DFT results

At the mBEEF level, orthorhombic C3Nb2W in Amm2, #38 (remark: doubtful: it includes the strain energy of another functional's geometry) shows an energy of formation of -0.1 eV per atom.
According to OFR2, tetragonal AuBaSi3 in I4mm, #107 has an energy of formation of -0.4 eV per atom.
At the r2SCAN level, tetragonal Mn2PdZr3 in P4/mmm, #123 shows an energy of formation of -0.2 eV per atom.
At the SCAN+rVV10 level, cubic PdRuZn2 in Fm-3m, #225 shows an energy of formation of -0.2 eV per atom.
At the HSE06 level, orthorhombic HfO2 in Pnma, #62 (remark: doubtful: it includes the strain energy of another functional's geometry) shows an energy of formation of -3.7 eV per atom. In the lab, HfO2 (phase not stated) shows a formation enthalpy of -1113.7 kJ/mol.
At the PBEsol level, B6As5N in P31m shows an energy of formation of 0.0 eV per atom.
According to HSE06, tetragonal Hf2N3Ti2 in I4/mmm, #139 (remark: doubtful: it includes the strain energy of another functional's geometry) has an energy of formation of -1.6 eV per atom.
At the MS-B86bl level, trigonal C2Ta2TiW in P3m1, #156 shows an energy of formation of -0.5 eV per atom.
According to LDA, trigonal Nb3S5Te3Zr in P3m1, #156 (remark: doubtful: it includes the strain energy of another functional's geometry) has an energy of formation of -1.0 eV per atom.
At the r2SCAN-L level, rhombohedral AuIrS2 in R-3m, #166 shows an energy of formation of -0.4 eV per atom.
At the r2SCAN level, rhombohedral Ag2AuNi in R3m, #160 shows an energy of formation of 0.1 eV per atom.
According to r2SCAN, K2Bi2O5 in P1 has an energy of formation of -1.3 eV per atom.
According to r2SCAN, Hf3V2In in Cmmm has an energy of formation of -0.1 eV per atom.
According to rev-vdW-DF2, tetragonal NiSiW2 in P4/mmm, #123 (remark: doubtful: it includes the strain energy of another functional's geometry) has an energy of formation of 0.1 eV per atom.
According to LDA, orthorhombic Al3CoFe5Si3 in Imm2, #44 (remark: doubtful: it includes the strain energy of another functional's geometry) has an energy of formation of -0.6 eV per atom.
At the PBEsol level, tetragonal AgAlGeS4 in I-4, #82 shows an energy of formation of -0.6 eV per atom.
At the HSE06 level, Ga6P3SbAs2 in Cm shows an energy of formation of -0.4 eV per atom.
According to r2SCAN, orthorhombic NbPd3Ta in Cmcm, #63 has an energy of formation of -0.3 eV per atom.
At the r2SCAN level, tetragonal BLaPtRh2 in P4/mmm, #123 shows an energy of formation of -0.8 eV per atom.
At the LDA level, hexagonal AsGa in P63/mmc, #194 (remark: doubtful: it includes the strain energy of another functional's geometry) shows an energy of formation of 0.0 eV per atom. In experiments on AsGa (F-43m), the formation enthalpy is -17 kcal/mol (298 K).
According to HSE06, tetragonal ordered HfCuSiAs0.5P0.5 in P4mm, #99 has an energy of formation of -0.7 eV per atom.
At the r2SCAN level, InGaO2 in C2/c shows an energy of formation of -1.4 eV per atom.
At the rev-vdW-DF2 level, monoclinic Ca2SSe3TeZn3 in Cm, #8 (remark: doubtful: it includes the strain energy of another functional's geometry) shows an energy of formation of -1.1 eV per atom.
According to r2SCAN+SOC, tetragonal AlPt6Ta in P4/mmm, #123 has an energy of formation of -0.7 eV per atom.